Simulation summary

1. Li3CuMg8In4S16 (Cm): DFT (r2SCAN) G 20 GPa, elastic modulus 54 GPa
2. Y$_3$GeS$_2$ (P$\bar{3}$m1): r2SCAN+rVV10 G 55 GPa, elastic modulus 134 GPa
3. YCu4Al2 (I4/mmm): DFT (r2SCAN) G 59 GPa, elastic modulus 153 GPa
4. Nb$_{13}$W$_3$ (Amm2): DFT (r2SCAN) G 30 GPa, elastic modulus 85 GPa
5. TlAgZn$_2$S$_4$ (I$\bar{4}$2m): DFT (r2SCAN) G 22 GPa, elastic modulus 58 GPa
6. Y$_5$S$_4$ (I4/m): DFT (PBEsol) G 47 GPa, elastic modulus 120 GPa
7. Hf2Si (I4/mcm): r2SCAN+rVV10 G 112 GPa, elastic modulus 269 GPa
8. Zn4SeS3 (P-43m): r2SCAN+rVV10 G 34 GPa, elastic modulus 88 GPa